First-principles data

| crystal | space group | case | theory | remark | result | experiment |
|---|---|---|---|---|---|---|
| OH-covered SiO$_2$ (101) surface (α-cristobalite model) with 4.9 (Si-O)3Si-OH groups per nm² | - | etch step (*O)3Si(CH3) + F(g) → (*O)3Si(CH2•) + HF(g) (F• taking H), 1.63 nm² surface cell | RPBE//r²SCAN+rVV10 | not checked against measurements | energy of reaction between the separated reactants and the separated products -1.49 eV; final-state energy before desorption, relative to the separated reactants -1.78 eV; desorption energy of the gaseous reaction product 0.30 eV | - |
| rocksalt LuS | - | - | RPBE | - | length of lattice vector a 5.436 Å | a = 5.35 Å (cubic) |
| aniline adsorbed on hydroxylated α-Al2O3(0001), with 15.3 bridging OH per nm² | - | coverage 0.73 × 10¹⁴ cm⁻², molecular state | r²SCAN+rVV10 | not checked against measurements | E$_{ads}$ (negative for stable adsorption) -0.74 eV | - |
| wurtzite AlN with B on 8.33% of the cation sites | - | (0001) film at -1% biaxial strain, one quasi-random Al44B4N48 cell | r²SCAN+rVV10 | not checked against measurements | ε$_⊥$^S (static, E ⊥ c) 7.95; low-frequency dielectric constant for E ∥ c, clamped cell 9.49 | - |
| 4H-SiC | P6$_3$mc, no. 186 | 4H, 300 K, RTA | r²SCAN + Boltzmann transport (3- and 4-phonon and isotope scattering) | - | phonon mean free path at 10% cumulative thermal conductivity 74 nm; phonon mean free path at 50% cumulative thermal conductivity 820 nm; phonon mean free path at 90% cumulative thermal conductivity 8200 nm | - |
| 2H-MoSe2 | P63/mmc | interstitial N | DD-RSH-CAM | a lower state may be missing; this method missed its lab check | (0/−) acceptor level above the valence band 0.67 eV; (0/−) acceptor level below the conduction band 0.71 eV | - |
| Ti2N | P42/mnm | Ag on N's site | optB86b-vdW on r²SCAN geometries | not checked against measurements | heat of solution of silver (references: bulk Ag, N$_2$) 9.04 eV | - |
| the reaction CH3CH2CH2CH* → CH3CH2CH2C* + H* on Ru(10-11) | - | - | harmonic transition-state theory on rev-vdW-DF2 | this method missed its lab check on barriers | 200 °C forward rate constant, log10(k/s⁻¹) 12.2; 300 °C forward rate constant, log10(k/s⁻¹) 12.4; 400 °C forward rate constant, log10(k/s⁻¹) 12.5; log10(k$_{rev}$/s⁻¹) at 300 °C, per site at unit coverages 3.4 | - |